Computed values

crystal & functional & remark & 0 K thermochemical threshold energy [eV] \\
\hline
gas-phase dissociative electron attachment e⁻ + GaCl3(NHMe2) → GaCl2(NHMe2) + Cl⁻ & PBE0-D3(BJ)//ωB97X-D3(BJ) & not checked against measurements & 0.95 \\